Computed values

reaction Rh(C2H4)2Cp(g) + 49/2 H2O2(g) → Rh(s) + 9 CO2(g) + 31 H2O(g); CCSD(T) with measured sublimation enthalpies; reaction enthalpy at 298 K -82.47 eV